Computed values

Q: What does HSE06 on r²SCAN geometries give for an O atom (bonded to 3 In and 1 Zn; 3.78 Å from the defect) at an O vacancy (charge +2; the missing O was bonded to 2 In and 2 Zn; nearest metals Zn at 2.1 Å, Zn at 2.3 Å, In at 2.4 Å, In at 2.4 Å and Zn at 2.8 Å) in In-Zn-O in the amorphous phase (In:Zn at. ratio 1:2) (remark: such values missed their lab check; a learned potential made the glass; includes a lasting rearrangement of the glass; the sign means little, as η is near 1)?
A: The ¹⁷O NMR quadrupolar coupling parameter C_Q is -2.84 MHz.

Task: estimate the r²SCAN+rVV10 result for the reaction Ag(PMe3)* + Cl* → Ag vacancy + AgCl(PMe3)(g) at a top Ag atom (originally bonded to 4 Cl) on AgCl(100) facet (1.81 nm² surface cell) (remark: not checked against measurements; the whole slab distorted, so it may not be the real surface).
Answer: energy to desorb the etch product 2.40 eV

Q: What does r²SCAN+rVV10 give for hydroxylated β-Ga₂O₃(010) (5.8 terminal + 5.8 bridging OH per nm²) with adsorbed SiF₄ (coverage 0.73 × 10¹⁴ cm⁻², molecular state) (remark: a bond of the surface opens)?
A: The Bader charge on the adsorbate (net, positive for electron loss) is -0.03 e and the E_vac(after adsorption) − E_vac(before adsorption) is 0.26 eV.

Q: What does hybrid DFT (HSE06) give for wz-AlN containing Mg and Hf at overall cation-site fractions of 25% and 25%, with the dopants arranged in unbroken columns along [0001] (no external stress, supercell composition Al₂₄Mg₁₂Hf₁₂N₄₈, one polar domain) (remark: not checked against measurements)?
A: The piezoelectric tensor element e33 is 2.96 C/m², the piezoelectric tensor element e31 is -0.82 C/m², the piezoelectric tensor element e15 is -0.19 C/m² and the e31,f piezoelectric coefficient of a substrate-clamped film is -2.61 C/m².